## shorted FeCAP made of (111)-oriented Pca21 Hf$_{0.5}$Zr$_{0.5}$O$_{2}$ and Ru(0001) electrodes, 6 cation planes thick, ordered alloy, hcp Ru strained to fit the film, abrupt single-domain model, polarization counted from cubic fluorite, polarized from bottom to top, with one O vacancy in the outermost layer at the bottom interface, one per 45 Å², neutral cell
PBEsol on r²SCAN+rVV10 geometries results
remark: not checked against measurements
vacancy formation energy (relative to O2 at 0 K, uncorrected): 3.50 eV

## short-circuited TaN(111)/Hf$_{0.5}$Zr$_{0.5}$O$_{2}$(001)/TaN(111) capacitor with a polar Pca2_1 film and Ta-terminated electrodes, 8 cation planes thick, ordered alloy, rock-salt TaN strained to fit the film, abrupt single-domain model, polarization counted from cubic fluorite, polarized from bottom to top, with one O vacancy in the outermost layer at the top interface, one per 79 Å², neutral cell
spin-polarized r²SCAN+rVV10 on geometries relaxed without spin results
remark: not checked against measurements; an electrode reconstructed
vacancy formation energy (relative to O2 at 0 K, uncorrected): 4.63 eV